{"formula": "MoLuO4Br", "sg": "#2", "xc": "PET-OMAD-S (machine-learned potential)", "V/N [Å³/atom]": 17.5}
{"formula": "ZnCd3Te3S", "sg": "#25", "case": "+1% uniaxial deformation along [001]", "xc": "Stillinger-Weber (force field)", "lowest zone-center optical phonon frequency (negative if imaginary) [cm⁻¹]": 56.79}
{"formula": "Ga6Si5", "sg": "#167", "case": "at the lattice parameters of Al6Si5", "xc": "HSE06", "calculated energy gap [eV]": 0.67}
{"formula": "LiNa2Sb", "sg": "#216", "xc": "vdW-DF-cx", "V/N [Å³/atom]": 23.5}
{"formula": "chalcopyrite ZnSiP2", "case": "(001) plane strained biaxially by +1%", "lab value": "unstrained ZnSiP2 (I-42d): smallest direct gap 2.96 eV (300 K, electroreflectance)", "xc": "LAK", "calculated minimum direct band gap [eV]": 1.821}
{"formula": "Sr4As", "sg": "#221", "xc": "WC", "remark": "doubtful: the average over energy may be far from the value at the Fermi level itself, and can even change the other way", "density of electronic states g(E) within roughly 0.2 eV on either side of the Fermi level [states/eV per atom]": 0.866}
{"formula": "CdY2O4", "sg": "Cmcm", "xc": "MACE-MPA-0 (machine-learned potential)", "formation energy from the elements [eV per atom]": -2.86}
{"formula": "ordered In0.5Al0.5P", "sg": "#160", "xc": "optPBE-vdW", "remark": "without LO-TO splitting", "maximum zone-center phonon frequency (no LO-TO splitting) [cm⁻¹]": 428}
{"formula": "ZnCd5S2Te4", "sg": "#156", "xc": "PBEsol", "formation energy from the elements [eV per atom]": -0.44}
{"formula": "InPtRhZr", "sg": "#119", "xc": "r²SCAN+SOC", "formation energy from the elements [eV per atom]": -0.86}
{"formula": "NiPdP", "sg": "#189", "xc": "SCAN+rVV10", "density of electronic states g(E) within roughly 0.2 eV on either side of the Fermi level [states/eV per atom]": 0.581}
{"formula": "Ag2LaSi2", "sg": "#139", "xc": "PBEsol", "lowest zone-center optical phonon frequency (negative if imaginary) [cm⁻¹]": 100.1}